Simulation summary

According to r2SCAN with HSE06 band edges, a vacancy on the In sublattice in orthorhombic InMg2PN4 in Pmn21, #31 (μi fixed by the host's decomposition phases) has an energy of formation for net charge +3 with the electron chemical potential at the VBM of 3.72 eV, an energy of formation for net charge -1 with the electron chemical potential at the VBM of 6.85 eV, an energy of formation for net charge -2 with the electron chemical potential at the VBM of 8.66 eV and an energy of formation for net charge -3 with the electron chemical potential at the VBM of 10.98 eV. According to r2SCAN with HSE06 band edges, Al on the Si site in orthorhombic ZnAg2SiS4 in Pmn21, #31 (at the defect's most favorable μ limit) has an energy of formation for net charge +1 with the electron chemical potential at the VBM of 1.09 eV, an energy of formation for net charge 0 with the electron chemical potential at the VBM of 0.78 eV and an energy of formation for net charge -1 with the electron chemical potential at the VBM of 1.31 eV.